Formula; Space group; System; Method; Result
TaMnRh6; P4/mmm; Nb substituting for Ta, 1 in 4; r2SCAN; "density of states within about 0.4 eV of the Fermi level 0.887 states/eV per atom; spin polarisation near the Fermi level 13.80 %; net spin moment of the cell 14.86 μB; largest spin moment on one atom 3.946 μB"
V2NiAu; No. 123; -; r2SCAN+rVV10; density of states within about 0.4 eV of the Fermi level 0.966 states/eV per atom
La2IrRhP2O2; No. 115; substitutional Mn impurity at the Rh site (Mn(Rh)), 1 in every 4 substituted; r2SCAN+rVV10; density of states within about 0.4 eV of the Fermi level 0.266 states/eV per atom
Li4Pt3Si; No. 155; substitutional Sb impurity at the Si site (Sb(Si)), 1 in every 4 substituted; rMGGAC; density of states within about 0.4 eV of the Fermi level 0.262 states/eV per atom
Nb3Te4; No. 176; substitutional Br impurity at the Te site (Br(Te)) (6-fold site), 1 in every 16 substituted; MS0; density of states within about 0.4 eV of the Fermi level 0.387 states/eV per atom
Y2Ir3PtSi4; No. 21; substitutional Sn impurity at the Si site (Sn(Si)) (site 3 of 3), 1 in every 12 substituted; r2SCAN; density of states within about 0.4 eV of the Fermi level 0.415 states/eV per atom
SrRuZnP; P4/nmm; neutral Sr vacancy, 32-atom cell; r2SCAN+rVV10; density of states within about 0.4 eV of the Fermi level 0.440 states/eV per atom
Pt5Pd7; Cm; Ag substituting for Pd (site 4 of 7), 1 in 21; HSE12; density of states within about 0.4 eV of the Fermi level 0.986 states/eV per atom